At the r²SCAN+rVV10 level, a (112)-oriented surface of ordered Mg0.5Cd0.5Te (P-4m2, tetragonal) shows a specific surface energy of 0.4 J/m2. At the r²SCAN+rVV10 level, a (230)-oriented surface of β-Li3VO4 shows a specific surface energy of 0.7 J/m2. At the r²SCAN+U level, the (100) surface of MnAl2O4 spinel (Fd-3m) (remark: may be polar) shows a specific surface energy of 1.9 J/m2. According to r2SCAN, a (10-10)-oriented surface of Tl6Si2O7 (P-3, trigonal) has a specific surface energy of 0.2 J/m2. According to r2SCAN, a (210)-oriented surface of TiTaN2 (P4/mmm, tetragonal) has a specific surface energy of 1.8 J/m2. At the r2SCAN level, the (211) surface of MgCdSn2P4 (I-4) shows a specific surface energy of 0.8 J/m2. At the r2SCAN level, a (121)-oriented surface of Zr6ZnO (P-1, triclinic) shows a specific surface energy of 1.6 J/m2. According to r2SCAN, the (11-20) surface of Ta3N (P6322) has a specific surface energy of 2.9 J/m2.